Task: estimate the PBEsol result for Ti2SiGe in C2/m.
Answer: shortest distance between two atoms 2.592 Å

Task: estimate the PBE result for the (010) surface of Ge3SSeTe in Cm (8.0 Å film) (remark: doubtful).
Answer: shortest distance between two atoms 2.365 Å

Task: estimate the r2SCAN result for ZrTiO4 in No. 4.
Answer: shortest distance between two atoms 1.879 Å

Task: estimate the PBE result for Be3ZnSTeSe2 in Cm.
Answer: shortest distance between two atoms 2.180 Å

Q: What does PBEsol give for Li2GaAlO4 in No. 12?
A: The shortest distance between two atoms is 1.925 Å.

Q: What does PBE give for θ-Al2O3?
A: The shortest distance between two atoms is 1.774 Å.

Task: estimate the PBEsol result for Pt2GeSi in No. 4.
Answer: shortest distance between two atoms 2.396 Å

Q: What does PBE give for InSn2 in No. 4?
A: The shortest distance between two atoms is 3.056 Å.

Q: What does PBE give for Ga5AlAs6 in No. 8?
A: The shortest distance between two atoms is 2.483 Å.

Task: estimate the PBE result for CaMgC4 in Cm.
Answer: shortest distance between two atoms 1.259 Å

Task: estimate the PBE result for HfTiO4 in No. 13.
Answer: shortest distance between two atoms 1.929 Å

Task: estimate the PBE result for Nb2CN in No. 12.
Answer: shortest distance between two atoms 2.189 Å

Task: estimate the PBEsol result for Ni3Sn2Sb2 in No. 12.
Answer: shortest distance between two atoms 2.523 Å

Q: What does r2SCAN give for Ni2GeSi in No. 11?
A: The shortest distance between two atoms is 2.262 Å.

Task: estimate the PBEsol result for WMo6 in C2/m.
Answer: shortest distance between two atoms 2.710 Å

Task: estimate the LDA result for Ti2CoCu in P21/m.
Answer: shortest distance between two atoms 2.326 Å

Q: What does PBEsol give for PtNiCu2 in No. 8?
A: The shortest distance between two atoms is 2.532 Å.

Task: estimate the PBE result for NbW6 in No. 12.
Answer: shortest distance between two atoms 2.732 Å

Q: What does PBE give for Pt2Ni3 in No. 12?
A: The shortest distance between two atoms is 2.567 Å.

Q: What does PBEsol give for Hf2TiN3 in No. 12?
A: The shortest distance between two atoms is 2.126 Å.

Task: estimate the r2SCAN result for Al4PAs3 in No. 8.
Answer: shortest distance between two atoms 2.388 Å

Task: estimate the PBEsol result for Li2Ga2Se3S in No. 8.
Answer: shortest distance between two atoms 2.286 Å

Q: What does PBEsol give for Al2Ge2O7 in No. 15?
A: The shortest distance between two atoms is 1.712 Å.

Q: What does PBEsol give for monoclinic TiO?
A: The shortest distance between two atoms is 1.969 Å.